First-principles data

crystal & space group & system & method & ρ(300 K) [μΩ·cm] \\
\hline
Sc3Ru2Pt & Cmmm & on the lattice of Sc3Ru2Ni & r2SCAN & 5.0 \\
BaScSe2 & R-3m & - & r2SCAN & 27.1 \\
Ta2NiAl3 & P6_3/mmc & - & PBEsol & 16.9 \\
Ti2Ta4N3 & Cm & - & PBEsol & 27.2 \\